PbSi₄C₅ in R3m; PET-OMat-S (machine-learned potential); average volume per atom: 11.9 Å3/atom
K₅NI₂ in P4/mmm; revPBE; average volume per atom: 40.7 Å3/atom
LiNb₂VO₈ in Pmmn; PBE+U; average volume per atom: 13.4 Å3/atom
ordered Cd₀.₅Zn₀.₅Te in R3m; Stillinger-Weber (force field); average volume per atom: 31.0 Å3/atom
Fe₇CoNi₆ in P4/mmm, +1.2% uniaxial strain along [001]; MACE-MPA-0 (machine-learned potential); average volume per atom: 11.5 Å3/atom
Ta₂NbSi₆ in C222, +3% biaxial strain in the (001) plane; DFT (r2SCAN); average volume per atom: 15.2 Å3/atom
HfWTi₂O₈ in Cmmm, -3% uniaxial strain along [100]; DFT (r2SCAN); average volume per atom: 11.0 Å3/atom
wurtzite Si₀.₅Ge₀.₅ in P6₃mc; DFT (r2SCAN); average volume per atom: 21.4 Å3/atom